Computed values

1. free pair of neutral strontium and indium atoms, lowest electronic state found, positive if the In end is positive: scalar-relativistic r²SCAN electric dipole moment μ(r = 2.2 Å) -2.84 D, electric dipole moment μ(r = 2.4 Å) -3.66 D, electric dipole moment μ(r = 2.6 Å) -4.46 D, electric dipole moment μ(r = 2.8 Å) -5.11 D